Simulation summary

According to rev-vdW-DF2, the band of the bend of GeH bonded to three Si (2 modes per cell) at the reacting site after the step PH3(g) → PH2* + H* (at the two atoms of one dimer (bare Si and bare Ge)) on clean Si(001)-2×1 (2.4 nm² cell) (remark: not checked against measurements; the product may have lower forms) has a surface-normal component of the infrared intensity per cell of 0.2 km/mol.
At the rev-vdW-DF2 level, the band of the O-C stretch of CH3 bonded to O (mixed with the skeletal bend at Si bonded to C and three O; Si-O stretch of O bonded to C and Si; the higher in wavenumber of 2 such; one mode per cell) at the reacting site after the step O-H* + SiPh(OMe)3 → O-SiPh(OMe)2* + MeOH on amorphous SiO₂ with a surface OH density of 4.1 nm⁻² (lateral cell size 1.5 nm²) (remark: not checked against measurements; one small patch, and a learned potential made the glass; the product may have lower forms) shows a surface-normal component of the infrared intensity per cell of 67 km/mol.